Computed values

When the aqueous reaction with reactants Si(OH)(CH3)(SiH3)2 and H2O and products Si(OH)2(CH3)(SiH3) and SiH4 (undissociated molecules at 1 mol/L in pure water, no explicit solvent) is calculated with LC-ωPBE-D3(BJ)/SMD//B3LYP-D4 (remark: checked against only a few measurements), the free energy of reaction ΔGr (T = 25 °C) is -102.3 kJ mol⁻¹.

When the aqueous reaction with reactants SiH2F(GeH3) and H2O2 and products SiH2F(OGeH3) and H2O (undissociated molecules at 1 mol/L in pure water, no explicit solvent) is calculated with ωB97M-V/C-PCM//B3LYP-D4 (remark: checked against only a few measurements), the free energy of reaction ΔGr (T = 25 °C) is -462.4 kJ mol⁻¹.

When the conversion of HCl + Si(OH)3(OB(OH)2) to BCl(OH)2 + Si(OH)4 in water (undissociated molecules at 1 mol/L in pure water, no explicit solvent) is calculated with r2SCAN-D4/SMD//B3LYP-D4 (remark: checked against only a few measurements), the free energy of reaction ΔGr (T = 25 °C) is 23.7 kJ mol⁻¹.

We ran DLPNO-CCSD(T)/CBS//B3LYP-D4 plus ωB97M-V/SMD solvation on the aqueous reaction HF + [Si(OH)3(OGa(OH)3)]⁻ → Si(OH)4 + [GaF(OH)3]⁻ (undissociated molecules at 1 mol/L in pure water, no explicit solvent) (remark: checked against only a few measurements; the continuum hydrates HF too weakly; continuum solvation is poor at so high a charge) and found that its free energy of reaction ΔGr (T = 25 °C) is -31.0 kJ mol⁻¹.

We ran r2SCAN-D4/SMD//B3LYP-D4 on the aqueous reaction with reactants HF and Si(OH)2(GeH3)2 and products SiF(OH)2(GeH3) and GeH4 (undissociated molecules at 1 mol/L in pure water, no explicit solvent) (remark: checked against only a few measurements; the continuum hydrates HF too weakly) and found that its free energy of reaction ΔGr (T = 25 °C) is -145.7 kJ mol⁻¹.

We ran LC-ωPBE-D3(BJ)/SMD//B3LYP-D4 on the aqueous reaction with reactants HOCl and SiH(OSiH3)3 and products HCl and Si(OH)(OSiH3)3 (undissociated molecules at 1 mol/L in pure water, no explicit solvent) (remark: checked against only a few measurements) and found that its free energy of reaction ΔGr (T = 25 °C) is -362.8 kJ mol⁻¹.

When the aqueous reaction with reactants SiHF2(SiH3) and H2O and products SiF2(OH)(SiH3) and H2 (undissociated molecules at 1 mol/L in pure water, no explicit solvent) is calculated with PBE0-D3(BJ)/SMD//B3LYP-D4 (remark: checked against only a few measurements), the free energy of reaction ΔGr (T = 25 °C) is -89.7 kJ mol⁻¹.

When the aqueous reaction H2O + [Si(OH)3(OIn(OH)3)]⁻ → Si(OH)4 + [In(OH)4]⁻ (undissociated molecules at 1 mol/L in pure water, no explicit solvent) is calculated with LC-ωPBE-D3(BJ)/SMD//B3LYP-D4 (remark: checked against only a few measurements), the free energy of reaction ΔGr (T = 25 °C) is 22.3 kJ mol⁻¹.

We ran LC-ωPBE-D3(BJ)/SMD//B3LYP-D4 on the aqueous reaction with reactants H2O2 and GeH(OH)(GeH3)2 and products H2O and GeH(OOH)(GeH3)2 (undissociated molecules at 1 mol/L in pure water, no explicit solvent) (remark: checked against only a few measurements) and found that its free energy of reaction ΔGr (T = 25 °C) is 6.6 kJ mol⁻¹.

When the aqueous reaction with reactants H2O and Si(OH)3(NHSiH3) and products SiH3(NH2) and Si(OH)4 (undissociated molecules at 1 mol/L in pure water, no explicit solvent) is calculated with PBE0-D3(BJ)/SMD//B3LYP-D4 (remark: checked against only a few measurements), the free energy of reaction ΔGr (T = 25 °C) is -35.2 kJ mol⁻¹.

We ran r2SCAN-D4/SMD//B3LYP-D4 on the aqueous reaction with reactants HCl and Ge(OH)2(OGeH3)2 and products GeH3(OH) and GeCl(OH)2(OGeH3) (undissociated molecules at 1 mol/L in pure water, no explicit solvent) (remark: checked against only a few measurements) and found that its free energy of reaction ΔGr (T = 25 °C) is -33.2 kJ mol⁻¹.

When the reaction between H3PO4 and GeCl(OH)2(OGeH3) in aqueous solution giving P(O)(OH)2(OGeCl(OH)2) and GeH3(OH) (undissociated molecules at 1 mol/L in pure water, no explicit solvent) is calculated with r2SCAN-D4/SMD//B3LYP-D4 (remark: checked against only a few measurements), the free energy of reaction ΔGr (T = 25 °C) is 9.5 kJ mol⁻¹.

When the aqueous reaction with reactants HCl and Si(NH2)(NHSiH3)3 and products NH3 and SiCl(NHSiH3)3 (undissociated molecules at 1 mol/L in pure water, no explicit solvent) is calculated with LC-ωPBE-D3(BJ)/SMD//B3LYP-D4 (remark: checked against only a few measurements), the free energy of reaction ΔGr (T = 25 °C) is -48.0 kJ mol⁻¹.

When the aqueous reaction with reactants HCl and GeCl3(OGeH3) and products GeCl4 and GeH3(OH) (undissociated molecules at 1 mol/L in pure water, no explicit solvent) is calculated with PBE0-D3(BJ)/SMD//B3LYP-D4 (remark: checked against only a few measurements), the free energy of reaction ΔGr (T = 25 °C) is -17.4 kJ mol⁻¹.

We ran ωB97M-V/SMD//B3LYP-D4 on the aqueous reaction with reactants HF and Si2H6 and products SiH2F(SiH3) and H2 (undissociated molecules at 1 mol/L in pure water, no explicit solvent) (remark: checked against only a few measurements; the continuum hydrates HF too weakly) and found that its free energy of reaction ΔGr (T = 25 °C) is -80.7 kJ mol⁻¹ and its ΔE_elec of reaction is -77.2 kJ mol⁻¹.

When the aqueous reaction with reactants H2O2 and Zr(OH)3(OZrF3) and products ZrF3(OOH) and Zr(OH)4 (undissociated molecules at 1 mol/L in pure water, no explicit solvent) is calculated with PBE0-D3(BJ)/SMD//B3LYP-D4 (remark: checked against only a few measurements), the free energy of reaction ΔGr (T = 25 °C) is 12.4 kJ mol⁻¹.

We ran ωB97M-V/SMD//B3LYP-D4 on the aqueous reaction with reactants NH3 and SiH2(GeH3)2 and products SiH2(NH2)(GeH3) and GeH4 (undissociated molecules at 1 mol/L in pure water, no explicit solvent) (remark: checked against only a few measurements) and found that its free energy of reaction ΔGr (T = 25 °C) is -20.3 kJ mol⁻¹ and its ΔE_elec of reaction is -11.3 kJ mol⁻¹.

When the aqueous reaction with reactants S(O)2(OH)(OOH) and Si(OH)(SiH3)3 and products H2SO4 and Si(OH)(SiH3)2(OSiH3) (undissociated molecules at 1 mol/L in pure water, no explicit solvent) is calculated with LC-ωPBE-D3(BJ)/SMD//B3LYP-D4 (remark: checked against only a few measurements), the free energy of reaction ΔGr (T = 25 °C) is -531.5 kJ mol⁻¹.

We ran DLPNO-CCSD(T)/CBS//B3LYP-D4 plus ωB97M-V/SMD solvation on the aqueous reaction with reactants H2O2 and SiH(GeH3)(SiH3)2 and products H2O and SiH(SiH3)2(OGeH3) (undissociated molecules at 1 mol/L in pure water, no explicit solvent) (remark: checked against only a few measurements) and found that its free energy of reaction ΔGr (T = 25 °C) is -408.9 kJ mol⁻¹.

We ran ωB97M-V/C-PCM//B3LYP-D4 on the aqueous reaction with reactants H2O2 and GeH2(OH)(GeH3) and products H2O and GeH2(OH)(OGeH3) (undissociated molecules at 1 mol/L in pure water, no explicit solvent) (remark: checked against only a few measurements) and found that its free energy of reaction ΔGr (T = 25 °C) is -367.5 kJ mol⁻¹.

We ran r2SCAN-D4/SMD//B3LYP-D4 on the aqueous reaction HCl + Si(OH)3(OGe(OH)3) → Si(OH)4 + GeCl(OH)3 (undissociated molecules at 1 mol/L in pure water, no explicit solvent) (remark: checked against only a few measurements) and found that its free energy of reaction ΔGr (T = 25 °C) is -32.8 kJ mol⁻¹.

We ran ωB97M-V/C-PCM//B3LYP-D4 on the aqueous reaction H15FSi10 (SMILES F[SiH]1[SiH]2[SiH2][SiH]3[SiH2][SiH]([SiH2]2)[SiH2][SiH]1[SiH2]3) + H2O → H17FOSi10 (SMILES O[SiH](F)[SiH]1[SiH2][SiH]2[SiH2][SiH2][SiH2][SiH]([SiH2]2)[SiH2]1) (undissociated molecules at 1 mol/L in pure water, no explicit solvent) (remark: checked against only a few measurements) and found that its free energy of reaction ΔGr (T = 25 °C) is -64.9 kJ mol⁻¹.

We ran r2SCAN-D4/SMD//B3LYP-D4 on the aqueous reaction with reactants H2O and Si(OH)2(CH2SiH3)2 and products SiH3(CH3) and Si(OH)3(CH2SiH3) (undissociated molecules at 1 mol/L in pure water, no explicit solvent) (remark: checked against only a few measurements) and found that its free energy of reaction ΔGr (T = 25 °C) is -101.5 kJ mol⁻¹.

We ran ωB97M-V/C-PCM//B3LYP-D4 on the solution-phase reaction HF + Sc(OH)2(NHSc(OH)2(H2O))(H2O) → Sc(OH)2(NH2)(H2O) + ScF(OH)2(H2O) (H2O solvent) (undissociated molecules at 1 mol/L in pure water, no explicit solvent) (remark: checked against only a few measurements) and found that its free energy of reaction ΔGr (T = 25 °C) is -108.2 kJ mol⁻¹.

When the conversion of NH2OH + W(O)2(OH)(OW(O)2(OH)) to W(O)2(OH)(ONH2) + W(O)2(OH)2 in water (undissociated molecules at 1 mol/L in pure water, no explicit solvent) is calculated with PBE0-D3(BJ)/SMD//B3LYP-D4 (remark: checked against only a few measurements), the free energy of reaction ΔGr (T = 25 °C) is -21.6 kJ mol⁻¹.

When the reaction between H3PO4 and Si(OH)2(CH2Cl)(OSiH3) in aqueous solution giving Si(OH)2(CH2Cl)(OP(O)(OH)2) and SiH3(OH) (undissociated molecules at 1 mol/L in pure water, no explicit solvent) is calculated with PBE0-D3(BJ)/SMD//B3LYP-D4 (remark: checked against only a few measurements), the free energy of reaction ΔGr (T = 25 °C) is 11.3 kJ mol⁻¹.

When the aqueous reaction with reactants SiF2(SiH3)2 and NH3 and products SiF2(NH2)(SiH3) and SiH4 (undissociated molecules at 1 mol/L in pure water, no explicit solvent) is calculated with DLPNO-CCSD(T)/CBS//B3LYP-D4 plus ωB97M-V/SMD solvation (remark: checked against only a few measurements), the free energy of reaction ΔGr (T = 25 °C) is -89.4 kJ mol⁻¹.

We ran LC-ωPBE-D3(BJ)/SMD//B3LYP-D4 on the aqueous reaction with reactants H2O2 and GeH(GeH3)(SiH3)2 and products H2O and GeH(SiH3)2(OGeH3) (undissociated molecules at 1 mol/L in pure water, no explicit solvent) (remark: checked against only a few measurements) and found that its free energy of reaction ΔGr (T = 25 °C) is -327.6 kJ mol⁻¹.

We ran ωB97M-V/C-PCM//B3LYP-D4 on the aqueous reaction HF + Si(OH)3(OGa(OH)2(H2O)) → SiF(OH)3 + Ga(OH)3(H2O) (undissociated molecules at 1 mol/L in pure water, no explicit solvent) (remark: checked against only a few measurements) and found that its free energy of reaction ΔGr (T = 25 °C) is -15.3 kJ mol⁻¹.

We ran PBE0-D3(BJ)/SMD//B3LYP-D4 on the aqueous reaction H3PO4 + Zn(OH)(OZn(OH)(H2O)2)(H2O)2 → Zn(OH)(OP(O)(OH)2)(H2O)2 + Zn(OH)2(H2O)2 (undissociated molecules at 1 mol/L in pure water, no explicit solvent) (remark: checked against only a few measurements) and found that its free energy of reaction ΔGr (T = 25 °C) is -16.3 kJ mol⁻¹.

When the aqueous reaction Br2 + InCl2(SbH2)(H2O) → SbH2Br + InBrCl2(H2O) (undissociated molecules at 1 mol/L in pure water, no explicit solvent) is calculated with LC-ωPBE-D3(BJ)/SMD//B3LYP-D4 (remark: checked against only a few measurements), the free energy of reaction ΔGr (T = 25 °C) is -224.7 kJ mol⁻¹.

We ran PBE0-D3(BJ)/SMD//B3LYP-D4 on the aqueous reaction with reactants H2O2 and GeH2(GeH3)2 and products H2O and GeH2(GeH3)(OGeH3) (undissociated molecules at 1 mol/L in pure water, no explicit solvent) (remark: checked against only a few measurements) and found that its free energy of reaction ΔGr (T = 25 °C) is -325.2 kJ mol⁻¹.